First-principles data

RPBE run on Cu guest atoms at the symmetric (202̄1)[12̄10] tilt boundary of hcp Ru, with 1.39 solute atoms per square nanometre (remark: the same calculation in r2SCAN missed its lab check) finished: E_seg at the most stable site (reference: most stable site in bulk Ru, negative = bound) = -0.56 eV